[vdW-DF-C09] hexagonal TiB2, Nb_Ti center, dopant: Nb, 4.17%: electronic density of states near the Fermi level (within about 0.4 eV) = 0.159 states/eV per atom
[DFT (PBEsol)] hexagonal MgPt2Ga in P63/mmc, Vac_Mg⁰ center, 32-atom supercell: electronic density of states near the Fermi level (within about 0.4 eV) = 0.413 states/eV per atom
[HSE06 hybrid DFT] monoclinic Ni4In3Bi3 in Pm: electronic density of states near the Fermi level (within about 0.4 eV) = 0.406 states/eV per atom, GH = 11.21 GPa, VRH-averaged elastic modulus E = 32.01 GPa, ν (Hill average) = 0.428
[WC] rhombohedral HfAs in R3m: electronic density of states near the Fermi level (within about 0.4 eV) = 0.297 states/eV per atom
[r2SCAN+D3(BJ)-ATM] IrRh3 in Pmmm, neutral Ir-on-Rh antisite (next to 2 Ir and 10 Rh), 32-atom cell: electronic density of states near the Fermi level (within about 0.4 eV) = 1.166 states/eV per atom
[AM05] tetragonal Mg2Sc2Ag3Zn in P-4m2, Cd_Mg center, dopant: Cd, 12.5%: electronic density of states near the Fermi level (within about 0.4 eV) = 0.580 states/eV per atom
[r2SCAN-L] monoclinic TaMo3Se4Te4 in Cm: electronic density of states near the Fermi level (within about 0.4 eV) = 0.348 states/eV per atom
[TASK] rock salt InSe in Fm-3m, Sc_In center, dopant: Sc, 12.5% (remark: doubtful: the k-mesh, or the interpolation on it, may be too coarse): electronic density of states near the Fermi level (within about 0.4 eV) = 0.356 states/eV per atom
[LAK] rock salt HfN in Fm-3m, Cd_Hf center, dopant: Cd, 6.25%: electronic density of states near the Fermi level (within about 0.4 eV) = 0.273 states/eV per atom
[r2SCAN+SOC] PtBiSe in P213: electronic density of states near the Fermi level (within about 0.4 eV) = 0.435 states/eV per atom
[HSE06 hybrid DFT] tetragonal Ni2HfGe2 in I4/mmm: electronic density of states near the Fermi level (within about 0.4 eV) = 0.373 states/eV per atom
[r2SCAN meta-GGA] Ti3Nb3Si4 in Amm2: electronic density of states near the Fermi level (within about 0.4 eV) = 0.372 states/eV per atom
[DFT (PBEsol)] TiRuFeAl in F-43m: electronic density of states near the Fermi level (within about 0.4 eV) = 0.948 states/eV per atom, near-EF spin polarization = -42.34 %, largest atomic spin magnetic moment = 0.799 Bohr magnetons
[r2SCAN meta-GGA] tetragonal Zr4H3F in I-42m: electronic density of states near the Fermi level (within about 0.4 eV) = 0.468 states/eV per atom
[DFT (PBEsol)] hexagonal Zr4GaSnN2 in P-6m2, Ga_Zr⁰ center (site 1 of 2), 32-atom supercell: electronic density of states near the Fermi level (within about 0.4 eV) = 0.413 states/eV per atom
[DFT (PBEsol)] Y2Pt3AgGe4 in P-4m2, neutral Y-on-Pt antisite (5-fold site), 30-atom cell: electronic density of states near the Fermi level (within about 0.4 eV) = 0.406 states/eV per atom
[r2SCAN meta-GGA] tetragonal Fe3Al in P4/mmm, Cu_Fe center (next to 4 Al and 10 Fe), site fraction 1/24: electronic density of states near the Fermi level (within about 0.4 eV) = 0.555 states/eV per atom, near-EF spin polarization = -37.83 %, total spin moment per cell = 57.24 Bohr magnetons, largest atomic spin magnetic moment = 2.776 Bohr magnetons
[r2SCAN meta-GGA] monoclinic CaY2Au2CuIn3 in Cm, Pt_Au center, site fraction 1/6: electronic density of states near the Fermi level (within about 0.4 eV) = 0.457 states/eV per atom
[HSE06 hybrid DFT] MoSi2C3 in P63mc, P substituting for C (next to 3 Mo and 1 Si), 1 in 24: electronic density of states near the Fermi level (within about 0.4 eV) = 0.221 states/eV per atom
[HSE06 hybrid DFT] orthorhombic TaWSe4 in Pmma, W_Se⁰ center (next to 2 Ta and 1 W), 24-atom supercell: electronic density of states near the Fermi level (within about 0.4 eV) = 0.217 states/eV per atom
[SOGGA11] cubic TiC: electronic density of states near the Fermi level (within about 0.4 eV) = 0.153 states/eV per atom
[DFT (PBEsol)] tetragonal Hf2IrNi3Si4 in P-4m2, substitutional vanadium on the Hf site, site fraction 1/8: electronic density of states near the Fermi level (within about 0.4 eV) = 0.373 states/eV per atom, near-EF spin polarization = 6.90 %, total spin moment per cell = 1.034 Bohr magnetons, largest atomic spin magnetic moment = 1.220 Bohr magnetons
[MS-B86bl] rhombohedral TiMoC in R3m: electronic density of states near the Fermi level (within about 0.4 eV) = 0.710 states/eV per atom
[TM] hexagonal NbCrGaC in P63mc, B_C center, site fraction 1/8 (remark: doubtful: the cell isn't fully relaxed): electronic density of states near the Fermi level (within about 0.4 eV) = 0.646 states/eV per atom